Computed values

a collision-limit estimate on r2SCAN-D4//PBE0-D3(BJ) run on gas-phase reaction Ti(OMe)4 → Ti(OMe)3 + OMe (remark: not checked against measurements) finished: log10 of the upper limit to the high-pressure-limit rate constant (s⁻¹) at 200 °C = -22.7, log10 of the upper limit to the high-pressure-limit rate constant (s⁻¹) at 300 °C = -15.0, log10 of the upper limit to the high-pressure-limit rate constant (s⁻¹) at 400 °C = -9.7
rev-vdW-DF2//r2SCAN+rVV10 run on clean Si(001)-(2×1) under +1.5% biaxial strain, reaction Sn (second layer) + Si (top layer) → Sn (top layer) + Si (second layer) (direct exchange between the top two layers; the two bonded atoms swap places directly, with no adatom or vacancy to help), 2.44 nm² simulation cell (remark: not checked against measurements; a bare dimer is flat rather than buckled in some state; on this stretched face a flat dimer may be lower) finished: ΔE_rxn = -0.42 eV, ΔE to the best-site product found = -0.69 eV
transition-state theory on rev-vdW-DF2//r2SCAN+rVV10 run on clean copper (111) surface, reaction Hf(NEtMe)4 → Hf(NEtMe)3* + NEtMe* (Hf(NEtMe)4 = tetrakis(ethylmethylamido)hafnium) at a full inhibitor layer of pyridine (bound by pyridine → C5H4N* + ½ H2; 4.7 per nm²), A = 1.48 nm², P = 10 Pa (remark: not checked against measurements; a surface atom is drawn up, over an unknown barrier; from a constrained structure, not a true saddle; the final products' energy is unknown; with estimated vibrations) finished: log10 of net reaction events per site per second at 150 °C, disregarding competing reactions = -40.3, log10 of net reaction events per site per second at 250 °C, disregarding competing reactions = -33.7, log10 of net reaction events per site per second at 350 °C, disregarding competing reactions = -29.2
ωB97M-V//r2SCAN+rVV10 run on GaF3 in amorphous form, reaction Ga(acac)3* → Ga vacancy + Ga(acac)3(g) at a top Ga atom (originally bonded to 5 F), in-plane supercell area: 1.39 nm2 (remark: not checked against measurements; a state may be metastable; crowded by its periodic images; one site of one small amorphous model) finished: E_des of the etch product = 3.01 eV
CCSD(T)//ωB97X-D3(BJ) run on the gas-phase dissociation AlMe2(NH3) → AlMe2 + NH3 (remark: not checked against measurements) finished: ΔE_diss(0 K) = 0.87 eV
r2SCAN+rVV10 run on Ti-for-Pt substitution in a freestanding 1T-phase PtSe2 monolayer (remark: not checked against measurements) finished: formation energy when neutral (from hcp Ti and fcc Pt) = -2.12 eV
transition-state theory on HSE06-D3(BJ)//r2SCAN+rVV10 run on (111) surface of silicon with every outermost atom terminated by a single hydrogen atom, etch step (*Si)SiBr3 + HCl(g) → *SiH + SiBr3Cl(g) (HCl breaking the last Si-Si back bond), lateral cell size: 1.15 nm² (remark: r2SCAN+rVV10 missed its lab check on barriers) finished: log10(r/s⁻¹) for barrier crossing per vacant site from the gas at 1 Torr and 25 °C = -32.6, log10(r/s⁻¹) for barrier crossing per vacant site from the gas at 1 Torr and 250 °C = -17.4, log10(r/s⁻¹) for barrier crossing per vacant site from the gas at 1 Torr and 600 °C = -9.2, decadic logarithm of the barrier-crossing rate constant in s⁻¹ from the adsorbed state at 25 °C = -27.4, decadic logarithm of the barrier-crossing rate constant in s⁻¹ from the adsorbed state at 250 °C = -10.7
r²SCAN run on near-interfacial V_O in an amorphous Al2O3/InGa3Zn2O8 bilayer, both layers amorphous, distance to interface 1 = 5.2 Å, in a-Al2O3, Al coordination number 4 (remark: one site in one model; one charge is only metastable; a lower structure may be missing; the same calculation in HSE06 missed its lab check) finished: (+2/+1) charge transition level above the VBM of amorphous InGa3Zn2O8 = 2.71 eV, (+2/0) charge transition level above the VBM of amorphous InGa3Zn2O8 = 2.76 eV
HSE06-D3//r2SCAN+rVV10 run on MoF6 on the fluorinated β-Ga2O3(010) surface carrying 2.9 terminal and 8.7 bridging F atoms per nm², not dissociated, surface concentration 0.73E14 cm-2 (remark: not checked against measurements; the surface is metastable, as it has a lower form) finished: adsorbate binding energy Eb (more negative = stronger binding) = -0.81 eV
r2SCAN+rVV10 run on interstitial S inside the layer in free-standing monolayer WS2 (2H) under 4% biaxial tension (remark: the carrier is lower when delocalised; the same atoms are lower as another defect; one charge is never the lowest in HSE06 (negative U); such values missed their lab check) finished: transition level ε(0/−) measured from the VBM = 1.53 eV, transition level ε(0/−) measured down from the CBM = -0.52 eV, CTL (0/-1) w.r.t. vacuum = -4.16 eV
HSE06 run on trivalent silicon defect (bonded to two Si and one O) capped with H near the (001) Si/HfO2 interface, 0.6 Å from the bottom HfO2/Si(001) interface (interface 2), on the Si side (remark: one site in one model; shallow levels aren't counted; a lower structure may be missing) finished: stable charge q for EV ≤ EF ≤ EC of Si = 0.00 e
HISS run on interstitial hydrogen near the Si4O5N2/Si(001) heterointerface, depth 0.9 Å in Si (interface 1), bonded to 1 N in charge state +1 and to 1 Si in charge state -1 (remark: one site in one model; a lower state of another sort isn't counted; its depth differs with its charge; the same calculation in HSE06 missed its lab check) finished: U_eff = E(q+1) + E(q−1) − 2E(q) at q = 0 = -1.45 eV
r2SCAN+rVV10 run on amorphous MgSiO3, reaction Si-O + H2O → Si-OH + H-O of one molecule with one Si-O bond, at one 1.62 Å bond picked as typical, with the attacked Si bonded to 4 O, and the leaving O to 1 Si and 2 Mg at angles of 98° and 130° to the bond (remark: barely checked against measurements; a learned potential made the glass; other bonds change too; probably about 0.2 eV too low, to judge by coupled cluster on molecules; the search is unsure in glasses with a metal; the attacked bond doesn't fully break) finished: barrier height ΔE‡ relative to the infinitely separated molecule and glass = 1.58 eV
PBEsol run on wurtzite Ga0.75Sc0.25N with In on 12.5% of the cation sites, stress-free, one quasi-random Ga30Sc12In6N48 cell, uniform polarization reversal through the layered hexagonal structure (remark: the same calculation in r2SCAN+rVV10 missed its lab check; real films switch at far lower fields) finished: Ec (intrinsic, max. path slope, forward) = 21.4 MV/cm, intrinsic coercive field from the maximum slope of the switching path, backward = 21.7 MV/cm
RPBE//rev-vdW-DF2 run on CHCHCHCCH(ads) → CHCHCH(ads) + CHC(ads) on RhSi(011) with Si termination, MnP structure type, axes b < a < c finished: ETS − EIS, with the adsorbed reactant as initial state = 1.26 eV
r2SCAN+rVV10 on rescaled rev-vdW-DF2 geometries run on Ru substituting for one Si atom at a depth of 3.8 Å in Co/Si-terminated CoSi2(110) (remark: the same calculation in rev-vdW-DF2 missed its lab check on pure metals) finished: energy to replace one silicon atom with ruthenium using the elemental solids as reservoirs = 0.92 eV